Simulation summary

## rhombohedral Al$_2$Y$_4$La [R$\bar{3}$m], (10$\bar{1}$1) surface, t$_{film}$ = 13.5 Å
r2SCAN+SOC results
surface energy γ: 1.0 J m⁻²

## orthorhombic Sr$_2$GeO$_4$ [Fddd]
HSE06+BSE results
real part of the complex refractive index at 589 nm with excitonic effects: 1.858

## FePt2 [I4/mmm], (001) surface, 22.6 Å film
r2SCAN results
total magnetic moment per atom: 1.3 μ_B/atom

## Pb2SeTe [P4/nmm], (001) surface, 12.6 Å film
LDA results
ionization energy: 4.6 eV

## monoclinic Ni$_3$CoV$_2$ [C2]
r2SCAN results
mean Ni–neighbor distance (12 nearest neighbors): 2.504 Å
mean Co–neighbor distance (12 nearest neighbors): 2.502 Å

## trigonal Al$_2$Ga$_2$As$_3$Sb [P3m1], neutral As-on-Al antisite defect (site 1 of 2), 32-atom host supercell, chemical potentials taken from the elemental phases
PBEsol results
formation energy: 1.9 eV

## YGaAl2 [P4/mmm]
MACE-MPA-0 (machine-learned potential) results
volume: 19 A^3/atom

## tetragonal MgCa$_2$Sr$_2$ [I4/mmm], (100) surface, t$_{film}$ = 8.3 Å
r2SCAN results
density of states within about 0.2 eV of the Fermi energy: 1.326 states/eV per atom

## Ti3Fe5RuSi2Ge [Cm]
HSE06 results
θ$_D$ from elastic constants: 691.3 K

## monoclinic AgMgSe$_2$O$_6$ [C2/m], Se-site I, substitution level 1/6
r2SCAN+D3(BJ) results
energy of substitution: 1.4 eV

## monoclinic AuNaO$_2$ [P2$_1$/m]
SCAN results
computed width of the largest electronic gap close to E$_F$: 1.605 eV
computed energy gap between occupied and unoccupied states: 1.605 eV

## monoclinic Cd$_4$S$_3$Te [Cm], (010) surface, t$_{film}$ = 10.6 Å
BLYP results
remark: doubtful: it includes the strain energy of another functional's geometry
surface energy γ: 0.2 J m⁻²

## MnRuSe2 [P-4m2]
r2SCAN+D3(BJ) results
remark: doubtful
density of states within about 0.2 eV of the Fermi energy: 0.457 states/eV per atom
mean magnitude of the group velocity on the Fermi surface: 3.978 10⁵ m/s
spin polarization near the Fermi level: 20.98 %
largest single-site spin moment (m$_{max}$): 3.411 Bohr magnetons

## tetragonal Ag$_4$Au$_5$Pt [P4/mmm]
r2SCAN results
length of lattice vector a: 2.868 Å
cell parameter along the c axis: 20.84 Å
crystal density: 15.61 g/cm^3
average nearest-neighbour interatomic distance: 2.864 Å
minimum atomic pair distance r$_{min}$: 2.854 Å

## tetragonal GaAg$_2$BaGe [P4/nmm], neutral vacancy on the Ag sublattice (4-fold site), 30-atom host supercell, chemical potentials taken from the elemental phases
HSE06 results
remark: doubtful: it includes the strain energy of another functional's geometry
formation energy: 1.1 eV

## hexagonal Ni$_3$ZrGe$_2$ [P6$_3$/mmc], Zr-site Hf, substitution level 1/6
PBEsol results
energy of substitution: 0.3 eV

## monoclinic Sc$_3$NO$_3$ [P2$_1$/m], (010) surface, t$_{film}$ = 4.7 Å
HSE06 results
surface energy γ: 1.9 J m⁻²

## orthorhombic Rh$_4$MgSr$_2$As$_3$ [C222], As-site Sn (4-fold site), substitution level 1/9
r2SCAN results
length of lattice vector a: 5.916 Å
lattice constant b: 5.905 Å
cell parameter along the c axis: 10.84 Å
mean distance between the dopant and its 4 nearest neighbours: 2.807 Å
relative change in mean atomic volume: 1.147 %

## trigonal Zn$_2$MgSrSi$_2$ [P$\bar{3}$m1]
WC results
density of states within about 0.2 eV of the Fermi energy: 0.173 states/eV per atom

## melilite-type CuBa$_2$Ge$_2$O$_7$
vdW-DF2 results
largest single-site spin moment (m$_{max}$): 0.612 Bohr magnetons

## rhombohedral Sc$_8$As$_3$Te$_4$S [R$\bar{3}$m], neutral As-on-Sc antisite defect (next to 2 As, 1 S and 3 Te), 32-atom host supercell, chemical potentials taken from the elemental phases
PET-MAD-S 1.6 (machine-learned potential) results
formation energy: 3.3 eV

## C15 TaV2 [Fd-3m]
HSE06 results
remark: doubtful: it includes the strain energy of another functional's geometry
heat of formation: -0.2 eV/atom

## rock-salt ZrN, (001) surface, t$_{film}$ = 11.4 Å
PBEsol results
surface energy γ: 1.6 J m⁻²

## orthorhombic BiAuK$_2$ [Cmcm], Bi-site Si, substitution level 1/8
HSE06 results
energy of substitution: 1.6 eV

## monoclinic Sb$_2$Se$_2$S [Cm]
HSE06+D3 results
length of lattice vector a: 6.863 Å
lattice constant b: 3.962 Å
cell parameter along the c axis: 9.917 Å
crystal density: 5.488 g/cm^3
average nearest-neighbour interatomic distance: 2.762 Å
mean S–neighbor distance (3 nearest neighbors): 2.662 Å

## trigonal Al$_2$MoZr$_3$N$_2$ [P3m1]
r2SCAN+SOC results
density of states within about 0.4 eV of the Fermi energy: 0.416 states/eV per atom

## Sn3S5Se, P substituting for S (site 2 of 2) in a sheet, 1 in 20
HSE06 results
remark: doubtful
ionization energy: 6.8 eV

## tetragonal Zn$_6$NiMn [P4/mmm], Ni-site Co, substitution level 1/4
PBEsol+DMFT results
largest screened d-shell local moment in the paramagnetic phase: 2.668 Bohr magnetons
largest instantaneous d-shell magnetic moment: 2.968 Bohr magnetons

## trigonal RbSe [P31m], Se-site Te (site 2 of 2), substitution level 1/18
PBEsol+D3(BJ) results
remark: doubtful: it includes the strain energy of another functional's geometry
energy of substitution: 0.4 eV

## SrGa2S4 [I422]
PET-OMat-S (machine-learned potential) results
volume: 24 A^3/atom

## trigonal TaZr$_2$SiC$_4$ [P3m1], Si-site Ga, substitution level 1/4
AM05 results
density of states within about 0.4 eV of the Fermi energy: 0.295 states/eV per atom

## La2RhAs2 [P63/mmc]
HSEsol results
density of states within about 0.4 eV of the Fermi energy: 0.451 states/eV per atom